First-principles data

When Fe8 Hf3 Mo1 (R3m) is calculated with r2SCAN meta-GGA, the orbital-resolved DOS at EF for Hf 5d (eV⁻¹ per Hf atom) is 0.37, the orbital-resolved DOS at EF for Mo 4d (eV⁻¹ per Mo atom) is 1.10 and the orbital-resolved DOS at EF for Fe 3d (eV⁻¹ per Fe atom) is 0.43.
When Ag1 Mn1 O8 S2 (C2/m) is calculated with r²SCAN+U, the mean atoms-in-molecules (AIM) charge on Ag is 0.84 e, the mean atoms-in-molecules (AIM) charge on Mn is 1.96 e, the mean atoms-in-molecules (AIM) charge on S is 4.08 e and the mean atoms-in-molecules (AIM) charge on O is -1.37 e.
When Ba1 Cu2 Pt1 (R3m) is calculated with r2SCAN meta-GGA, the small-sphere absorption in water over the 400–700 nm range is 20 μm²/μm³ and the small-sphere absorption in water over the 700–1350 nm range is 7.3 μm²/μm³.
When C12H8Cl3NO2S (P-1) is calculated with r²SCAN+rVV10, the C11 is 17.9 GPa, the C12 is 9.7 GPa, the C13 is 7.3 GPa, the C22 is 22.4 GPa, the C23 is 4.2 GPa and the C33 is 21.1 GPa.
We ran r²SCAN+U shifted to the HSE06 gap on Cr1 F6 In2 K1 (Pnnm) and found that its RI at 589 nm (along a) is 1.78, its index of refraction along b at a wavelength of 589 nm is 1.81 and its refractive index n in the crystallographic c direction at λ = 589 nm is 1.82.
When NaTl(BH4)2 (R-3m) is calculated with r2SCAN meta-GGA, the ΔEf is -0.2 eV atom⁻¹.
We ran r2SCAN meta-GGA on B1 Ca2 Cl1 N2 (Pnma) and found that its me* is 0.46 m_e.
We ran r2SCAN meta-GGA on NaMgScF6 (P-31c) and found that its 3d orbital population per Sc atom (occupied states) is 1.0, its band center ε_3d − E_VBM of occupied Sc states is -1.84 eV, its 2p orbital population per F atom (occupied states) is 5.7 and its band center ε_2p − E_VBM of occupied F states is -1.11 eV.
When As2 La2 Rh5 (P4/mmm) is calculated with r2SCAN meta-GGA, the calculated bandgap energy is 0.0 eV.
We ran r2SCAN meta-GGA on Sr2Ag4AlSn3 (P-4m2) and found that its unscreened free-electron (Drude) plasma energy is 5.11 eV, its minimum unscreened ħω_p over polarizations is 4.53 eV, its energy of the lowest plasmon mode is 11.60 eV, its localised surface plasmon Q factor (−ε1/ε2) for 633 nm light is 0.88, its percentage of solar radiation absorbed by an opaque slab is 37 % and its VLT (10 nm film) is 46 %.
When Fe4 Ni1 Pd15 (P4/mmm) is calculated with r2SCAN meta-GGA, the V/N is 14 Å^3/atom.
We ran r²SCAN+rVV10 on Mn2 Te6 Ti1 Tl2 (C2/m) and found that its local magnetic moment on Mn is 4.10 Bohr magnetons and its local magnetic moment on Ti is 0.40 Bohr magnetons.
We ran r²SCAN+rVV10 on Na1 Sm1 Te2 (R-3m) and found that its C11 is 70.5 GPa, its C12 is 18.8 GPa, its C13 is 19.9 GPa, its C33 is 46.3 GPa, its C44 is 20.7 GPa and its C14 is 6.5 GPa.
We ran r²SCAN+U on Co1 Cu1 Mg1 O4 (Imma) and found that its b-axis hole effective mass is 0.79 m_e and its mh* (∥ c) is 33 m_e.
When SrYb4Si5O17 (P21/m) is calculated with r2SCAN meta-GGA, the Vzz at the Sr nucleus is 7.05 ×10²¹ V/m², the Sr-site field-gradient asymmetry parameter is 0.60, the magnitude of e²qQ/h at the Sr site is 52.0 MHz and the highest nuclear quadrupole resonance frequency of strontium is 8.40 MHz.
We ran r2SCAN meta-GGA on Bi1 In1 Ni6 (P4/mmm) and found that its Vzz at the In nucleus is -0.22 ×10²¹ V/m², its In-site field-gradient asymmetry parameter is 0.00, its magnitude of e²qQ/h at the In site is 4.19 MHz, its highest nuclear quadrupole resonance frequency of indium is 0.698 MHz, its Vzz at the Bi nucleus is 4.66 ×10²¹ V/m² and its Bi-site field-gradient asymmetry parameter is 0.00.
When Ag2 Ni1 Pt1 (P4mm) is calculated with r2SCAN meta-GGA, the magnetic moment per atom is 0.0 μB per atom.
We ran r2SCAN meta-GGA on FePt3Sb8 (P2/m) and found that its nearest-neighbour Fe–Sb distance is 2.53 angstrom and its nearest-neighbour Pt–Sb distance is 2.65 angstrom.
When 1T-Li2NiO2 is calculated with r²SCAN+U, the energy separation to the next valence band of the same spin is 0.00 eV.
We ran HSE06 hybrid DFT on ordered Cs0.5Rb0.5CaAs (P4mm) and found that its calculated direct band gap is 2.34 eV and its calculated energy gap including spin-orbit interaction is 2.04 eV.
We ran r2SCAN meta-GGA on Ir3 Mn2 Ni3 (Pmmm) and found that its intraband plasma frequency is 4.30 eV, its r.m.s. Fermi speed is 3.20 ×10⁵ m/s, its ρλ is 9.74 ×10⁻¹⁶ Ω m², its minimum plasma energy ħω_p is 3.00 eV, its ħω_p (max) is 4.91 eV and its ρλ product along the best axis is 7.71 ×10⁻¹⁶ Ω m².
When Hf2 P1 S1 (R3m) is calculated with r2SCAN meta-GGA, the avg. Bader vol. (Hf) is 14.0 Å^3, the avg. Bader vol. (P) is 21.2 Å^3 and the avg. Bader vol. (S) is 21.5 Å^3.
We ran r2SCAN meta-GGA on O9 S2 U1 (P-1) and found that its avg. Bader vol. (U) is 14.9 Å^3, its avg. Bader vol. (S) is 3.7 Å^3 and its avg. Bader vol. (O) is 16.2 Å^3.
We ran r²SCAN+rVV10 on Bi1 La6 P2 S3 (C2/m) and found that its imaginary part of the dielectric constant due to interband transitions at 3 eV is 6.0 and its imaginary part of the dielectric constant due to interband transitions at 5 eV is 6.9.